Computed values

HSE06 predicts that V_O + H near the interface of m-HfO$_{2}$(001) on amorphous SiO$_{2}$ (5.9 Å into the monoclinic HfO2 from interface 1) (remark: one site in one model; not checked against measurements) has a passivation reaction energy (negative if exothermic) exchanging atoms with H2 molecules (Fermi level at mid-gap of monoclinic HfO2) of -0.78 eV.
PBEsol on HSE06 geometries gives Pd$_\text{In}$ in c-In$_{2}$O$_{3}$ (charge 0, spin 1/2, on the In site with 6 O at a mean 2.18 Å, about Ci symmetry, nucleus: In with 6 O at 2.13 to 2.23 Å, 3.32 Å from the atom with the most spin, mean of 2 alike) a C$_{Q}$(¹¹⁵In) of 121 MHz and a net spin within the atom's Voronoi cell of 0.000 electrons.
r2SCAN molecular dynamics gives the recoil ejection of GeCl from the surface of Si$_{0.5}$Ge$_{0.5}$(100)-(2×1):H, one H per dimer atom, with an Cl areal density of 6.5 nm⁻² replacing H (kick along the outward normal to the group GeCl as a whole, which has 2 Ge-Ge and 1 Ge-Si bonds to the surface and whose Ge lies 2.05 Å below the highest atom, 1.22 nm² cell at 0 K, one trajectory after a recoil of 7.012 eV) a kinetic energy of GeCl along the surface normal at t = 15.48 fs of 6.16 eV, a kinetic energy of GeCl along the surface normal at t = 31.79 fs of 4.41 eV, a kinetic energy of GeCl along the surface normal at t = 50.4 fs of 2.99 eV, a kinetic energy of GeCl along the surface normal at t = 76.49 fs of 2.15 eV, a kinetic energy of GeCl along the surface normal at t = 100.34 fs of 1.70 eV and a kinetic energy of GeCl along the surface normal at t = 132.13 fs of 1.21 eV.
HSE06 on r2SCAN+rVV10 geometries gives (Na, Ga) co-doped layered hexagonal ZnO with 16.7% Na and 16.7% Ga on the cation sites, layers held flat (stress-free, one quasi-random Zn32Na8Ga8O48 cell) (remark: not checked against measurements) a ΔE relative to wurtzite of 89.8 meV per formula unit.
rev-vdW-DF2 on r2SCAN+rVV10 geometries predicts that the reaction Si-C + HBr → Si-Br + H-C of one molecule with one Si-C bond in silicon oxycarbide (amorphous, 9 at% C, 0 at% H, model formula Si$_{42}$C$_{10}$O$_{64}$) (at one 1.85 Å bond picked as typical, with the attacked Si bonded to 3 O and 1 C, and the leaving C to 4 Si at angles of 106°, 114° and 122° to the bond) (remark: barely checked against measurements; the glass is a bond-switching model; probably about 0.2 eV too low, to judge by coupled cluster on molecules; the highest of 3 saddles; a higher saddle may lie on the way; the search may have missed a lower form) has a TS energy (relative to the isolated molecule and bare glass) of 2.62 eV and an activation barrier ΔE‡ referenced to the molecule's most stable precursor state at the bond of 3.05 eV.
PBE0-D3(BJ) on r2SCAN+rVV10 geometries predicts that the reaction La-O + CH3OH → La-OCH3 + H-O of one molecule with one La-O bond in amorphous La2Si2O7 (lowest found in a search over such bonds) (remark: the same calculation in r2SCAN+rVV10 missed its lab check on reaction energies; a learned potential made the glass; the search is unsure in glasses with a metal; the attacked bond doesn't fully break) has an energy of the product minus that of the free molecule plus the empty glass of -1.03 eV.
HSE06 predicts that a complex of one oxygen vacancy and 2 hydrogen atoms near the interface of orthorhombic-phase Hf$_{0.5}$Zr$_{0.5}$O$_{2}$(100) on amorphous SiO$_{2}$ (5.9 Å into the orthorhombic Hf0.5Zr0.5O2 from interface 1) (remark: one site in one model; a metastable level; the passivant doesn't stay bonded at the defect; this method missed its lab check) has a Fermi energy, from the orthorhombic Hf$_{0.5}$Zr$_{0.5}$O$_{2}$ VBM, at which charge states +4 and +3 are equally stable of 3.57 eV and a Fermi energy, from the orthorhombic Hf$_{0.5}$Zr$_{0.5}$O$_{2}$ VBM, at which charge states +3 and +2 are equally stable of 1.40 eV.
ωB97M-V//ωB97X-D3(BJ) predicts that gaseous Hf(NMe2)2(O2CH) (name: bis(dimethylamido)(formato)hafnium) (remark: not checked against measurements) has an adiabatic electron affinity of 0.38 eV.